First-principles data

According to r2SCAN, a dilute Mn solute in Zr6RhTe2 in P-62m (remark: it replaces Rh) has a heat of solution ΔH_sol at the solubility limit of 0.18 eV, a relaxation volume ΔV_rel of 0.2 Å³ per solute atom and an impurity moment μ_imp of 3.0 μ_B.
At the r2SCAN level, a dilute P impurity in orthorhombic iron palladium selenide FePd₂Se₂ in Ibam, No. 72 (remark: it replaces Se) shows a heat of solution ΔH_sol at the solubility limit of 0.87 eV and a relaxation volume ΔV_rel of -3.9 Å³ per solute atom.
At the r2SCAN level, a dilute La solute in B20 CoSi in P213 (remark: it replaces Si) shows a heat of solution ΔH_sol at the solubility limit of 6.38 eV and a relaxation volume ΔV_rel of 19.6 Å³ per solute atom.
According to r2SCAN, dilute substitutional boron on the germanium site in monoclinic iron germanide Fe₆Ge₅ in C2/m, No. 12 has a heat of solution ΔH_sol at the solubility limit of 1.00 eV, a relaxation volume ΔV_rel of -4.6 Å³ per solute atom and an impurity moment μ_imp of -0.2 μ_B.
At the r2SCAN level, a dilute Co impurity in tetragonal titanium trialuminide (TiAl₃) in I4/mmm, No. 139 (remark: it replaces Al) shows a heat of solution ΔH_sol at the solubility limit of 0.66 eV, a relaxation volume ΔV_rel of -5.1 Å³ per solute atom and an impurity moment μ_imp of 1.6 μ_B.
At the r2SCAN level, a dilute Sb impurity in antiperovskite Ti₃AlN (remark: it replaces Al) shows a heat of solution ΔH_sol at the solubility limit of 1.33 eV and a relaxation volume ΔV_rel of 3.6 Å³ per solute atom.
At the r2SCAN level, a dilute Cu impurity in cubic titanium niobium nitride Ti₇NbN₈ in Fm3̄m, No. 225 (remark: it replaces Nb) shows a heat of solution ΔH_sol at the solubility limit of 1.22 eV and a relaxation volume ΔV_rel of -2.3 Å³ per solute atom.
At the r2SCAN level, a dilute Cu impurity in cubic ordered Zr₀.₂₅Ti₀.₇₅N in Pm3̄m, No. 221 (remark: it replaces Ti) shows a heat of solution ΔH_sol at the solubility limit of 1.21 eV and a relaxation volume ΔV_rel of 0.8 Å³ per solute atom.